VMn₃Ga₂C₂ in P3m1 / r2SCAN / Ga 4p electron count per atom (filled states): 2.3 / DOS-weighted average of E − EF over occupied Ga 4p states: -3.82 eV / C 2p electron count per atom (filled states): 3.4 / DOS-weighted average of E − EF over occupied C 2p states: -5.18 eV
Ba₅SrLa₂Fe₄O₁₅ in Cc / HSE06 / calculated energy gap: 3.89 eV
PtSe2 in Pnma / r2SCAN shifted to the HSE06 gap / calculated offset of the absorption onset above the band gap: 0.57 eV / lowest photon energy with direct absorption coefficient α_dir ≥ 10 μm⁻¹: 0.99 eV / α_direct at λ = 589 nm: 47 per μm / ideal PCE at 0.5 μm absorber thickness (direct transitions only): 4.2 %
Nb4V2Zn3C3 in C2/c / r2SCAN / Fermi-level DOS projected onto Nb 4d orbitals (per eV per Nb atom): 0.58 / Fermi-level DOS projected onto V 3d orbitals (per eV per V atom): 0.87 / Fermi-level DOS projected onto Zn 3d orbitals (per eV per Zn atom): 0.012 / Fermi-level DOS projected onto C 2p orbitals (per eV per C atom): 0.027
Eu3Pd2 in R-3 / r2SCAN / Eu 5d electron count per atom (filled states): 1.4 / DOS-weighted average of E − EF over occupied Eu 5d states: -1.91 eV / Eu 4f electron count per atom (filled states): 6.8 / DOS-weighted average of E − EF over occupied Eu 4f states: -0.36 eV / Pd 4d electron count per atom (filled states): 9.3 / DOS-weighted average of E − EF over occupied Pd 4d states: -3.01 eV
Ca5Ti2N6 in C2/c / r2SCAN shifted to the HSE06 gap / n (λ = 589 nm, E at 9° to c): 2.40 / refractive index at 589 nm nearly parallel to a*: 2.44 / b-axis refractive index at 589 nm: 2.46
KLaSiSe₄ in P2₁ / r2SCAN+rVV10 / rate of change of the band gap with pressure: -110 meV/GPa / calculated derivative of the band gap with respect to ln V: 2.53 eV / K: 23.1 GPa
KCoFe(PO₄)₂ in P2₁/c / r2SCAN+U / average Bader volume per K atom: 20.3 Å^3 / average Bader volume per Co atom: 9.4 Å^3 / average Bader volume per Fe atom: 8.6 Å^3 / average Bader volume per P atom: 2.8 Å^3 / average Bader volume per O atom: 15.4 Å^3
MoRh₃Pt₁₂ in P4/mmm / r2SCAN / average Bader volume per Mo atom: 12.0 Å^3 / average Bader volume per Rh atom: 13.6 Å^3 / average Bader volume per Pt atom: 15.6 Å^3
Mg₃Ag₂In in P4/mmm / r2SCAN / wavelength of the reflectance dip: 420 nm / reflectivity at the bottom of the spectral dip: 78 %
Sr₂Pd₄Ga₃Sb in P4̄m2 / r2SCAN / ρλ product along the least favorable axis: 45.2 ×10⁻¹⁶ Ω m²
Am₃SbO₃ in C2/m / r2SCAN / net spin moment: 2.63 Bohr magnetons per atom